DFT results

Cl-atom loss on electron ionization of gaseous NbCl₃ (products: NbCl₂⁺ + Cl + 2 e⁻); r2SCAN-D4//ωB97X-D3(BJ) (remark: not checked against measurements); thermochemical threshold E_th(0 K): 12.39 eV
a-InGaO (In:Ga = 1:5), O atom (bonded to 3 Ga at 1.88 to 1.96 Å), defect-free, quenched sample 1; r2SCAN (remark: such values missed their lab check; a learned potential made the glass); electric quadrupole coupling constant C_Q of the O-17 nucleus: -2.93 MHz; EFG asymmetry parameter η: 0.86
formation of the SiBr⁺/F⁻ ion pair in electron collisions with free SiFBr molecules; B2GP-PLYP-D3(BJ)//ωB97X-D3(BJ) (remark: not checked against measurements); thermochemical threshold E_th(0 K): 10.08 eV
Ni(cyclo[C(CHCH3)CHCHCHCH]) adsorbed on Ni-terminated δ-Ni2Si(100) (axes b < a < c); rev-vdW-DF2 (remark: this method missed its lab check); formation energy, ΔE_form, using solid Ni, CH₄ gas and H₂ gas as references: 5.10 eV
gaseous CaMe⁻, singlet, anion of: methylcalcium; ωB97X-D3(BJ); Ca partial atomic charge (Hirshfeld): -0.44 e; charge on the methyl ligand from Hirshfeld population analysis: -0.56 e
adsorbate-free Co (0001) facet, surface Co atom (bonded to H and 9 Co, and to S of the adsorbate; 0.2 Å above the adsorbate-free surface's top heavy atom; one of 2 alike) beside reacted H2S (split into S (on Co) and 2 × H (on Co)), coverage 1.19 per nm²; PBEsol ΔSCF on r2SCAN+rVV10 geometries (remark: its calibration, in a metal, may not carry over; other products may be lower; about the mean of a spin-split line); Co 2p3/2 binding energy (referenced to the Fermi level, calibrated to one measured line): 778.24 eV
adsorbed Pt atom on an isolated single layer of 2D arsenic in the buckled honeycomb phase; dielectric-dependent range-separated hybrid r2SCAN (remark: depends on the cell's size; a charge is only barely stable; such values missed their lab check); (2-/-) charge transition level above the VBM: 3.08 eV; (2-/-) charge transition level below the CBM: 0.00 eV; ε(-1/-2) vs. vacuum: -3.21 eV
titanium nitride (space group Fm3̄m), migration of the Ti vacancy, self-diffusion; HSE06 on r2SCAN geometries (remark: not checked against measurements; a hybrid on so coarse a k-mesh is unreliable in a metal; activation energies built on it missed their lab check); migration barrier in all three dimensions: 3.76 eV
Ga₂O₃ with an amorphous structure, O atom (neighbours Ga at 1.90 Å (which has 4 O), Ga at 1.99 Å (4 O), Ga at 2.08 Å (6 O), Ga at 2.09 Å (5 O); 2.26 Å from the defect) at an O vacancy (charge +1; the missing O was bonded to 3 Ga; nearest metals Ga at 1.7 Å, Ga at 1.9 Å, Ga at 2.0 Å, Ga at 3.1 Å and Ga at 3.4 Å); r2SCAN (remark: a learned potential made the glass; this form is never the stable one in HSE06); s contribution to the local spin moment in the PAW sphere: 0.016 electrons; p spin population ρ_p inside the atom's PAW sphere: 0.091 electrons
gas-phase reaction e + COBr₂ → CBr₂ + O⁺ + 2e; r2SCAN-D4//ωB97X-D3(BJ) (remark: not checked against measurements); thermochemical threshold E_th(0 K): 21.08 eV
gaseous TaCl3Br2⁺, doublet, rearranged, cation of: dibromotrichlorotantalum; ωB97X-D3(BJ); zero-point vibrational energy: 0.163 eV; smallest harmonic wavenumber: 6 cm-1; highest harmonic frequency: 472 cm-1
hydroxylated m-ZrO₂(1̄11) surface (4.5 bridging OH/nm²), reaction butanal → C4H7O* + H* (as an enolate), 1.33 nm² cell, gas at 10 Pa; transition-state theory on optB88-vdW//r2SCAN+rVV10 (remark: r2SCAN+rVV10 missed its lab check on sticking probabilities; a by-product's leaving isn't counted; includes a rearrangement of the surface; the product can fall back, so it assumes a further step that takes 1 s; with estimated vibrations); log10 of the site-normalised net rate (s⁻¹) at 150 °C, parallel reactions not considered: -5.4; log10 of the site-normalised net rate (s⁻¹) at 250 °C, parallel reactions not considered: -7.0; log10 of the site-normalised net rate (s⁻¹) at 350 °C, parallel reactions not considered: -8.3; log10 of the site-normalised net rate (s⁻¹) at 450 °C, parallel reactions not considered: -9.1
gas-phase negative ion formation via e⁻ + SbH₃ → SbH₂ + H⁻; CCSD(T)//ωB97X-D3(BJ) (remark: not checked against measurements); thermochemical threshold E_th(0 K): 2.05 eV
amorphous indium gallium zinc oxide with an atomic ratio of In:Ga:Zn = 1:1:4, O atom (bonded to 2 In and 2 Zn at 2.02 to 2.30 Å), defect-free, quenched sample 2; r2SCAN with semicore states (remark: such values missed their lab check; a learned potential made the glass; the sign means little, as η is near 1); electric quadrupole coupling constant C_Q of the O-17 nucleus: 3.18 MHz
amorphous Al₂O₃ surface bearing 7.2 OH groups per nm², reaction O-H* + Mo(NtBu)2(NMe2)2 → O-Mo(NtBu)2(NMe2)* + HNMe2 (Mo(NtBu)2(NMe2)2 = bis(tert-butylimido)bis(dimethylamido)molybdenum) at a full inhibitor layer of ethanol (bound by EtOH + OH* → C2H5O* + H2O; 5.4 per nm²), 1.11 nm² cell; rev-vdW-DF2//r2SCAN+rVV10 (remark: not checked against measurements; a surface atom is drawn up, over an unknown barrier; one patch of a glass that a learned potential made; the separated products may be too high; the slab has a lower form); overall reaction energy, separated reactants to separated products: 1.29 eV
acid–base equilibrium C₄H₆NO₄⁻ ⇌ H⁺ + C₄H₅NO₄²⁻ in aqueous medium, ligand, in any protonation state: iminodiacetate; ωB97M-V/C-PCM//B3LYP-D4 with no outer waters and a literature proton hydration energy (remark: the same calculation in ωB97M-V/SMD missed its lab check); acidity constant pK_a at 25 °C: 13.2